| Formula | Case | Functional | Remark | Spin moment change Δm_s of the FM slab on coating [μB per molecule] |
|---|---|---|---|---|
| bare Ni(111) | ordered monolayer of the phosphonic acid C11H23O3P (R-PO(OH)2 → RPO3H* + ½ H2, R = undec-10-enyl), 4.81 molecules per nm², 1 per cell | BEEF-vdW on rev-vdW-DF2 geometries | not checked against measurements; uncertain by about 0.2 μB | 0.2 |